DFT results

V2NiCuO7 (Cc, monoclinic) by OFR2 → highest spin magnetic moment among all atomic sites 1.571 μB